With scalar-relativistic MP2, we obtain for the Ne + Se system (two neutral atoms in free space) (lowest-energy state found, zero impact parameter, as a function of c.m. collision energy) (remark: not checked against measurements) a classical turning point at 1000 eV of 0.440 Å and a classical turning point at 3000 eV of 0.2888 Å.

With scalar-relativistic ωB97M-V, we obtain for the S + Te system (two neutral atoms in free space) (lowest-energy state found, zero impact parameter, as a function of c.m. collision energy) (remark: not checked against measurements) a classical turning point at 1000 eV of 0.580 Å.

With scalar-relativistic MP2, we obtain for the P + Co system (two neutral atoms in free space) (lowest-energy state found, zero impact parameter, as a function of c.m. collision energy) (remark: not checked against measurements; far from CCSD(T), as second order isn't enough) a classical turning point at 1 eV of 1.445 Å, a classical turning point at 3 eV of 1.395 Å and a classical turning point at 10 eV of 1.276 Å.

Calculations on an isolated pair of neutral F and Lu atoms (lowest electronic state found, head-on collision, by centre-of-mass energy) with scalar-relativistic CCSD(T) (remark: not checked against measurements) yield a classical turning point at 1000 eV of 0.4878 Å and a classical turning point at 3000 eV of 0.334 Å.